Computed values

1. CoSi2 (cobalt disilicide) in Fm-3m, (111) facet, outer planes as cut: Si/Si/Co/Si at depths of 0.0/1.5/2.3/3.1 Å: rev-vdW-DF2 (remark: not checked against measurements) work function 5.6 eV; vs observed: CoSi2 (Fm-3m): work function = 4.4 eV (approximate mid-value of reported values)
2. 2 ML of pseudomorphic Rh on Ru(0001): r²SCAN+rVV10 (remark: the slab's magnetism may be an artefact; the added element's arrangement is assumed) work function 5.3 eV